Simulation summary

When monoclinic ZrHgS₂ [C2/c, #15] is calculated with DFT (LDA) (remark: doubtful: it includes the strain energy of another functional's geometry), the heat of formation is -1.19 eV atom⁻¹.